With r²SCAN, we obtain for BiGaIr2S6 in P21/m a Ga–S nearest-neighbor distance of 2.26 Å, an Ir–S nearest-neighbor distance of 2.36 Å and a Bi–S nearest-neighbor distance of 2.64 Å.